| Formula | Symmetry | Case | Functional | Remark | Result |
|---|---|---|---|---|---|
| the gas-phase reaction In(acac)3 + NH3 → In(NH2)(acac)2 + Hacac | - | acac: acetylacetonato | transition-state theory on ωB97M(2)//ωB97M-V | not checked against measurements; the saddle lies below the separated products; the barrier from the reactants' complex may be much higher | decadic logarithm of the rate per molecule (s⁻¹) at T = 200 °C with 100 Pa of the co-reactant -7.2; decadic logarithm of the rate per molecule (s⁻¹) at T = 300 °C with 100 Pa of the co-reactant -5.5; decadic logarithm of the rate per molecule (s⁻¹) at T = 400 °C with 100 Pa of the co-reactant -4.3 |
| CH3CH2CH3(a) → CH3CH2CH2(a) + H(a) on the Si-terminated (10-12) face of TaSi2 | - | - | harmonic transition-state theory on r²SCAN+rVV10//rev-vdW-DF2 | the same calculation in rev-vdW-DF2 missed its lab check on barriers | log10 of the forward rate coefficient in s⁻¹ at 200 °C -0.6; log10 of the forward rate coefficient in s⁻¹ at 300 °C 1.4; log10 of the forward rate coefficient in s⁻¹ at 400 °C 2.9; log10 of the reverse rate constant in s⁻¹ at 300 °C, per site at unit coverages -1.0; log10 of the reaction probability per incident gas molecule at 300 °C -10.8 |
| side-chain bond scission in cyclo[C(C(C)(CH3))CHCC(C)CHCH]* to form cyclo[C(C(C)(CH2))CHCC(C)CHCH]* and H* on Ru(10-11) | - | - | r²SCAN+rVV10//rev-vdW-DF2 | the same calculation in rev-vdW-DF2 missed its lab check | forward activation barrier from the adsorbed reactant 0.85 eV |
| adsorbed atomic fluorine on the pristine α-Al2O3(1-102) surface | - | coverage 0.82 per nm² | RPBE-D3//r²SCAN+rVV10 | not checked against measurements; the gap nearly closes, so it's sensitive to the cell and method | electronic adsorption energy ΔE_ads, exothermic negative -2.99 eV; E_ads (vs. ½ F2) -2.01 eV |
| α-quartz SiO2 | P3221 | As on Si's site next to interstitial O, charge -1, C1 symmetry, atom: the defect's O, with 1 Si and 1 As as neighbours | RPBE at r²SCAN's lattice | - | Einstein frequency along the stiffest axis (all other atoms fixed, 72-site supercell, single k-point) 682 cm⁻¹ |
| amorphous HfO2 with 6.7×10¹⁴ OH/cm² | - | reaction O-[C5H13O2Si]* + HfCp(NMe2)3 → O-Hf(C5H5)(NMe2)2* + [C5H13O2Si]NMe2* (HfCp(NMe2)3 = (cyclopentadienyl)tris(dimethylamido)hafnium) at a full inhibitor layer of trimethoxy(propyl)silane (bound by Si(nPr)(OMe)3 + H* → SiC5H13O2* + CH4O; 2.5 per nm²), less one molecule per cell,, 1.19 nm² cell | r²SCAN+rVV10 | an unconfirmed saddle; one patch of a glass that a learned potential made | dTS(Si–N), reacting atoms 1.75 angstrom; dTS(Hf–O), reacting atoms 2.02 angstrom; dTS(Si–O), reacting atoms 2.06 angstrom; dTS(Hf–N), reacting atoms 3.68 angstrom |
| Nb2N | P-31m | Ag on N's site, the lowest of the inequivalent sites, rich limits set by the pure elements or spontaneous vacancies, ignoring other compounds | PBEsol on r²SCAN geometries | not checked against measurements | dissolution energy of Ag from bulk Ag (Nb-rich) 5.90 eV; dissolution energy of Ag from bulk Ag (N-rich) 9.12 eV |
| adsorbed atomic nitrogen on the pristine β-Si3N4(0001) surface | - | coverage 0.67 per nm² | RPBE-D3//r²SCAN+rVV10 | not checked against measurements; the surface is metastable, as it has a lower form | electronic adsorption energy ΔE_ads, exothermic negative -3.81 eV; E_ads (vs. ½ N2) 1.25 eV |
| amorphous indium zinc oxide with an atomic In:Zn ratio of 1:5 | - | O atom (neighbours Zn at 1.95 Å (which has 4 O), Zn at 1.98 Å (4 O), Zn at 2.02 Å (4 O), Zn at 2.03 Å (4 O); 2.31 Å from the defect) at interstitial H (charge 0; as H on metal; nearest metals Zn at 1.7 Å, Zn at 1.7 Å, Zn at 2.4 Å, Zn at 2.7 Å and Zn at 2.8 Å) | r2SCAN | a learned potential made the glass; this form is never the stable one in HSE06 | one-third of the trace of the ¹⁷O hyperfine tensor -45.0 MHz; principal value of A(¹⁷O) with the smallest magnitude -18.0 MHz; ¹⁷O hyperfine principal value (intermediate in magnitude) -18.0 MHz; principal ¹⁷O hyperfine coupling constant of largest magnitude -98.0 MHz |
| CHFCl → CHF + Cl (gas phase) | - | - | ωB97M-V//ωB97X-D3(BJ) | not checked against measurements | bond dissociation energy D_0 3.43 eV |
| amorphous-phase Ga2O3 | - | O atom (bonded to 4 Ga; 3.25 Å from the defect) at interstitial H (charge -1; as a hydroxyl; nearest metals Ga at 2.3 Å, Ga at 2.5 Å, Ga at 2.6 Å, Ga at 2.9 Å and Ga at 3.2 Å) | LAK on r²SCAN geometries | such values missed their lab check; a learned potential made the glass; metals trap two of the electrons, and in HSE06 such forms are almost never as stable as charge +1; includes a lasting rearrangement of the glass | ¹⁷O C_Q -1.79 MHz |
| Si-Sn bond breaking by OH⁻(aq) in SiGeSn modeled as a SiH2(OH)-SnH3 cluster | - | 3 further explicit waters, etchant at 1 mol/L, associative path | ωB97M-V/C-PCM//B3LYP-D4 | this method missed its lab check | ΔG‡(25 °C, largest rise from reactants or any earlier minimum) 49.1 kJ/mol; log10 of the Eyring rate constant per bond (s⁻¹) at 25 °C and 1 M etchant 4.2 |
| bare TiN(100) | - | C atom (bonded to 3 H and O) of intact adsorbed SiMe3(OMe), coverage 0.86 per nm² | RPBE ΔSCF on r²SCAN+rVV10 geometries | not checked against measurements; the hole is probably overscreened in this small cell | core-level C 1s binding-energy shift (relative to C bonded to 3 H and O in gaseous SiMe3(OMe), after adding the adsorbate-free surface's work function) -1.80 eV |
| bare (111)-oriented copper surface | - | Cl atom (in C3H7Cl2Si; bonded to Si) of reacted Si(nPr)Cl3 (split into C3H7Cl2Si (on Cu) and Cl (on Cu)), coverage 1.14 per nm² | PBEsol ΔSCF on r²SCAN+rVV10 geometries | its lab check passed, but had no case like this; other products may be lower | Cl 2p3/2 binding energy (referenced to the Fermi level, calibrated to one measured line) 198.92 eV |
| one Ru atom on free-standing monolayer 1H-MoS2 with Nb in place of one Mo | - | where it lands | r²SCAN+rVV10 | this method missed its lab check | distance from the sheet's mid-plane 2.90 angstrom |
| wet-chemical oxidation of the Si-H bond in Si(OH)F2-H with aqueous PAA (peracetic acid) | - | 3 further explicit waters, etchant at 1 mol/L, an alternative to the lowest path found, multistep oxidation | r²SCAN-D4/SMD//B3LYP-D4 | this method missed its lab check | ΔG‡(25 °C, largest rise from reactants or any earlier minimum) 25.4 kJ/mol |
| otherwise H-covered Si(001)-2×1 with rebonded SB steps | - | reaction SiH3CH3(g) → SiH3* + CH3* (dissociative adsorption) at two neighbouring rebonded atoms at a step's foot (bare Si and bare Si), 4.73 nm² cell | HSE06-D3(BJ)//r²SCAN+rVV10 | not checked against measurements | adsorption energy of the reactant before it reacts (negative values mean binding) -0.44 eV; reaction energy relative to the separated reactants -2.67 eV |
| gas-phase dissociative ionization e⁻ + TaCl5(NMe3) → TaCl5⁺ + NMe3 + 2 e⁻ | - | - | r²SCAN-D4//ωB97X-D3(BJ) | not checked against measurements | thermodynamic threshold (T = 0 K) 11.06 eV |
| Ge-doped polar orthorhombic Hf0.25Zr0.75O2 (Pca2₁) with Ge on 3.12% of cation sites | - | stress-free, one quasi-random Zr24Hf7GeO64 cell, single domain, axis 1 the long one and 3 along the polarization as counted from fluorite | PBEsol | not checked against measurements | stress-form piezoelectric constant (e33) -1.58 C m⁻²; stress-form piezoelectric constant (e31) -1.82 C m⁻²; stress-form piezoelectric constant (e32) -1.76 C m⁻²; stress-form piezoelectric constant (e15) -0.31 C m⁻²; stress-form piezoelectric constant (e24) 0.82 C m⁻² |
| Mo (110), bare | - | reaction FC6H4NH2 → C6H5FN* + H* (by C-H scission), 1.12 nm² cell | RPBE//r²SCAN+rVV10 | r2SCAN+rVV10 missed its lab check on barriers | surface reaction barrier starting from the adsorbed state 0.91 eV; apparent barrier (transition state vs. separated reactants) -0.16 eV |
| monoclinic HfO2(010) between TiN(001) electrodes with 7.5 more O per nm² | - | O atom (bonded to 2 Ti at 1.93 to 2.14 Å and 2 Hf at 2.13 to 2.46 Å; 4.6 Å from the defect's centre; 1.9 Å into the monoclinic HfO2(010) from the electrode's outer plane) at an O vacancy (2.1 Å into the monoclinic HfO2(010) from the electrode's outer plane) in a stack | r²SCAN ΔSCF | atoms' shifts narrowly missed their lab check; one small model of the interface; includes a wider rearrangement of the stack; the shift's zero is unsure by a few tenths of an eV | binding-energy shift of the O 1s photoelectron line from its mean position in defect-free m-HfO2(010) at 3–5.5 Å from the metal -0.31 eV |
| C dangling bond bonded to three Si atoms near the interface between nitrided SiO2 and the polar faces of 4H-SiC | - | 0.9 Å into the 4H-SiC from interface 2, the C face, (000-1), of 4H-SiC against nitrided SiO2, total charge 0, reaction: C• + H2 → C-H + H | r²SCAN+rVV10 | one path at one site in one model; the same calculation in HSE06 missed its lab check | forward reaction barrier 0.12 eV; reverse reaction barrier 0.08 eV; energy of reaction (final minus initial state) 0.04 eV |
| O vacancy in an Mo(110)–m-HfO2(010)–Mo(110) sandwich containing 5.6 surplus O atoms per nm² | - | 1.7 Å from the electrode's outer plane at interface 2, at a site bonded to 2 Hf + 2 Mo, 9.4×10¹³ per cm² | r2SCAN | one site in one model; not checked against measurements | E_f(EF,electrode) relative to molecular O2 4.49 eV; energy change on transferring O from this site to an interstitial site within the gate metal (negative if favorable) 3.64 eV; ΔE(O: this site → nearer interface), negative if favorable 0.51 eV |
| amorphous Ta2O5 with 4.7×10¹⁴ OH/cm² | - | reaction O-H* + Si(nPr)(OMe)3 → O-Si(nPr)(OMe)2* + MeOH (Si(nPr)(OMe)3 = trimethoxy(propyl)silane), 1.27 nm² cell, gas at 10 Pa | transition-state theory on optB88-vdW//r²SCAN+rVV10 | r2SCAN+rVV10 missed its lab check on sticking probabilities; one patch of a glass that a learned potential made; the saddle may be that of another motion; the slab has a lower form | activation energy for reaction out of the adsorbed state from the Arrhenius equation at 250 °C 1.09 eV; common logarithm of the forward reaction rate coefficient (per second, from the adsorbed state) at 250 °C 2.6; log10 of the probability of reaction per gas-surface collision at 250 °C -3.7 |